| compound | system | theory | remark | distance from the vacant site to Zn (the 4 nearest Zn) [Å] |
|---|---|---|---|---|
| cubic zinc telluride | tellurium vacancies, defect charge of +2 | GGA-PBEsol | a lower structure may have been missed; this charge state may not be the stable one | 3.25 |